DFT results

MACE-MPA-0 (machine-learned potential) predicts that YNi2Ga [No. 166] has a volume of 17.1 Å³ per atom. r²SCAN predicts that Zn4SSe2Te [Amm2] has a volume of 23.2 Å³ per atom. optPBE-vdW gives Zr6MnPb2 [No. 189] a volume of 22.3 Å³ per atom. mBEEF gives Hf2NbGe2 [P4/mbm] a volume of 17.5 Å³ per atom.